{"compound": "H loss from cyclo[CCCHCHCHCH]* to the surface, giving cyclo[CCCCHCHCH]* + H*, on Mo(321)", "method": "rev-vdW-DF2", "d(C–H) at the transition state for the bond being cleaved [Å]": 1.53, "modulus of the imaginary harmonic frequency of the transition structure on a rigid slab [cm⁻¹]": 1132, "net adsorbate charge at the transition state from Bader analysis [e]": -1.97, "change in forward activation energy on including zero-point energy [eV]": -0.19}
{"compound": "Si-I", "system": "Au_Si–B_Si, charge +1, spin 1/2, about C3v symmetry, nucleus: Si with 4 Si at 2.35 to 2.39 Å, 3.61 Å from the atom with the most spin, mean of 3 alike", "method": "r2SCAN on HSE06 geometries", "remark": "sensitive to the k-mesh", "integrated spin magnetization in the atom's Voronoi volume [electrons]": 0.045}
{"compound": "gaseous Ge(SH)", "system": "name: (sulfanyl)germanium", "method": "ωB97M-V without VV10//ωB97X-D3(BJ)", "μ [D]": 1.03}
{"compound": "the gas-phase dissociative ionization e⁻ + La(SiH3)Cl2 → LaCl2⁺ + SiH3 + 2 e⁻", "method": "ωB97M-V//ωB97X-D3(BJ)", "remark": "not checked against measurements", "thermochemical threshold E_th(0 K) [eV]": 8.31}
{"compound": "gaseous PH2F", "system": "name: fluorophosphine", "method": "binary-encounter-Bethe (BEB) theory on Hartree-Fock orbitals with an ωB97M-V threshold", "remark": "not checked against measurements", "Maxwellian electron-impact ionization rate coefficient at T_e = 2 eV [m³/s]": 1e-16, "Maxwellian electron-impact ionization rate coefficient at T_e = 3 eV [m³/s]": 8.6e-16, "Maxwellian electron-impact ionization rate coefficient at T_e = 5 eV [m³/s]": 5.7e-15, "Maxwellian electron-impact ionization rate coefficient at T_e = 10 eV [m³/s]": 3.1e-14}
{"compound": "baddeleyite-type HfO2", "system": "C_O, O site in a shell of 4 Hf, mean radius 2.20 Å, charge states -1 and -2 with net moments of 1 μB and 0 μB respectively", "method": "DD-r2SCAN", "remark": "one charge is never the lowest (negative U); such barriers missed their lab check, and real ones can be far lower", "ΔE_b for electron capture, q = -1 (classical, from potential energy curves along the configuration coordinate) [eV]": 1.08, "Marcus-theory energy barrier to electron capture, initial charge -1 [eV]": 1.05}
{"compound": "perovskite SrTiO3 with 2 Gd substituting for Sr and 1 Sr vacancy per 8 formula units", "system": "lowest arrangement found, stress-free, space group Pmm2, pseudocubic axes a ≤ b ≤ c", "method": "GGA-PBEsol", "remark": "not checked against measurements; omits the quantum motion that keeps real SrTiO3 non-polar; includes local shifts around the defects", "avg. Ti polar shift ∥ a [Å]": 0.000, "mean Ti polar displacement along the b axis [Å]": 0.000, "c component of the average Ti polar displacement [Å]": 0.195}
{"compound": "B2 AlRu", "space_group": "#221", "system": "Ga_Ru", "method": "RPBE", "remark": "not checked against measurements", "relaxation volume [Å^3]": 3.3, "slope of the defect formation energy versus biaxial strain in the (001) plane (tensile positive) [meV/%]": -42, "formation energy change per unit tensile strain under [100] uniaxial stress [meV/%]": -14}